First-principles data

When amorphous HfMgZrSiON (22.7 at.% Hf, 6.2 at.% Mg, 5.5 at.% Zr, 2.2 at.% Si, 56.5 at.% O and 7 at.% N) is calculated with r2SCAN+rVV10 (remark: a learned potential made the glass), the density is 7.649 g/cm^3, the tensile modulus is 135 GPa, the average cation coordination number is 5.80, the mean bond distance is 2.081 Å and the energy of formation is -3.32 eV atom⁻¹.
When amorphous Ge–As–S (14 at.% Ge, 26 at.% As and 60 at.% S) is calculated with r2SCAN with HSE06's shift (remark: a learned potential made the glass), the refractive index at 1550 nm is 2.301.